Q: What does r2SCAN+rVV10 give for a free-standing (-111) film of 6 cation layers cut from monoclinic (P21/c) Hf0.5Zr0.5O2 (Hf and Zr in alternate planes, bare, doped with 1 Ge for Hf per 44 Å² cell, dopants in the outermost cation layer) (remark: not checked against measurements)?
A: The mean change on doping in the bond vectors of cation layer 1, counted from the face near the dopants is 0.54 Å, the mean change on doping in the bond vectors of cation layer 2, counted from the face near the dopants is 0.19 Å, the mean change on doping in the bond vectors of cation layer 3, counted from the face near the dopants is 0.07 Å, the mean change on doping in the bond vectors of cation layer 4, counted from the face near the dopants is 0.03 Å, the mean change on doping in the bond vectors of cation layer 5, counted from the face near the dopants is 0.01 Å and the mean change on doping in the bond vectors of cation layer 6, counted from the face near the dopants is 0.01 Å.